TiTa2NbC4 [R3m, #160], (11-20)-oriented surface, 4.7 Å film by DFT (PBE) → electronic DOS in a window of about ±0.2 eV centered on the Fermi energy 0.637 states/eV per atom
FeSi-type PtGa, (001)-oriented surface, 9.9 Å film by DFT (r2SCAN) → electronic DOS in a window of about ±0.2 eV centered on the Fermi energy 0.295 states/eV per atom
ε-Ti2N [P42/mnm] by DFT (PBEsol) → electronic DOS in a window of about ±0.2 eV centered on the Fermi energy 0.501 states/eV per atom
L10 NiFe [P4/mmm], (110) surface, 8.7 Å film by DFT (PBEsol) → electronic DOS in a window of about ±0.2 eV centered on the Fermi energy 0.907 states/eV per atom, maximum site-projected spin moment 2.907 Bohr magnetons
WMo2 [I4/mmm] by DFT-LDA → electronic DOS in a window of about ±0.2 eV centered on the Fermi energy 0.567 states/eV per atom, mean Fermi velocity ⟨v_F⟩ 7.279 10⁵ m/s
CoPtGeSi [Pmc21] by DFT-LDA → electronic DOS in a window of about ±0.2 eV centered on the Fermi energy 0.253 states/eV per atom
NbTi [Cmmm, #65], (100)-oriented surface, 4.8 Å film by DFT-LDA → electronic DOS in a window of about ±0.2 eV centered on the Fermi energy 1.476 states/eV per atom
Zr2PtNi [P2_1/m, #11], (010)-oriented surface, 4.2 Å film by DFT (PBE) → electronic DOS in a window of about ±0.2 eV centered on the Fermi energy 0.957 states/eV per atom
rock salt TaC, (001)-oriented surface, 9.0 Å film by revPBE → electronic DOS in a window of about ±0.2 eV centered on the Fermi energy 0.317 states/eV per atom
1T-TaS2, 2D form, 2 layers by DFT (PBEsol) → electronic DOS in a window of about ±0.2 eV centered on the Fermi energy 0.491 states/eV per atom
TaNbCN [R3m] by DFT (r2SCAN) → electronic DOS in a window of about ±0.2 eV centered on the Fermi energy 0.271 states/eV per atom, mean Fermi velocity ⟨v_F⟩ 8.104 10⁵ m/s
WTiO4 [I-4m2, #119], (100)-oriented surface, 5.8 Å film by DFT-LDA → electronic DOS in a window of about ±0.2 eV centered on the Fermi energy 0.394 states/eV per atom